First-principles data

Al₅AgS₈ (No. 216), keeping the AgAl₅Se₈ lattice by PBE => mean nearest-neighbour (NN) spacing 2.473 angstrom, average nearest-neighbor distance at the 4-coordinate S site 2.574 angstrom
Ge3SiO8 (P2/m), +2.4% biaxial strain in the (010) plane, other dimensions held by PBEsol => mean nearest-neighbour (NN) spacing 1.864 angstrom, minimum first-shell coordination distance d_min of O 1.832 angstrom, longest O–X distance (X = first-shell neighbor) 1.993 angstrom
ReMoS₄, sheet, ε_biax = +2.4% in plane by PBE => mean nearest-neighbour (NN) spacing 2.397 angstrom, height difference Δz between the highest and lowest atoms 3.126 angstrom, minimum first-shell coordination distance d_min of Mo 2.406 angstrom, longest Mo–X distance (X = first-shell neighbor) 2.472 angstrom
CuAg₂Co (No. 187), (0001) biaxial strain, ε_∥ = +1%, ε_⊥ = 0 by PBE => mean nearest-neighbour (NN) spacing 2.764 angstrom, minimum first-shell coordination distance d_min of Co 2.765 angstrom, longest Co–X distance (X = first-shell neighbor) 2.786 angstrom
GaBAsP (R3m), +1.5% uniaxial strain along [1-100], other dimensions held by r2SCAN+rVV10 => mean nearest-neighbour (NN) spacing 2.098 angstrom, minimum first-shell coordination distance d_min of As 2.196 angstrom, longest As–X distance (X = first-shell neighbor) 2.437 angstrom
Sb₂Te₂Se, sheet, ε_biax = +2% in plane by PBEsol => mean nearest-neighbour (NN) spacing 2.817 angstrom, height difference Δz between the highest and lowest atoms 6.480 angstrom, minimum first-shell coordination distance d_min of Se 2.616 angstrom, longest Se–X distance (X = first-shell neighbor) 3.144 angstrom
Ba₂Ag₂PBi (No. 187), (112̄0) biaxial strain, ε_∥ = +1.5%, ε_⊥ = 0 by PBEsol => mean nearest-neighbour (NN) spacing 2.970 angstrom, minimum first-shell coordination distance d_min of Ba 3.457 angstrom, longest Ba–X distance (X = first-shell neighbor) 3.688 angstrom
AlNiCo (No. 216), keeping the CoCuAl lattice by r²SCAN => mean nearest-neighbour (NN) spacing 2.399 angstrom, average nearest-neighbor distance at the 8-coordinate Ni site 2.399 angstrom
In₃SbSeTe₅ (No. 8), keeping the Bi₃SbSeTe₅ lattice by PBE => mean nearest-neighbour (NN) spacing 2.873 angstrom, average nearest-neighbor distance at the 6-coordinate In site 3.112 angstrom
alpha-tungsten diphosphide, +3% strain along the [001] axis, no transverse cell relaxation by PBEsol => mean nearest-neighbour (NN) spacing 2.398 angstrom, minimum first-shell coordination distance d_min of P 2.210 angstrom, longest P–X distance (X = first-shell neighbor) 2.813 angstrom
Sn₂CaBaO₆ (No. 123), keeping the BaPbSn₂O₆ lattice by PBE => mean nearest-neighbour (NN) spacing 2.235 angstrom, average nearest-neighbor distance at the 12-coordinate Ca site 2.894 angstrom
MgCaF₄ (No. 31), keeping the SrMgF₄ lattice by PBE => mean nearest-neighbour (NN) spacing 2.114 angstrom, average nearest-neighbor distance at the 9-coordinate Ca site 2.482 angstrom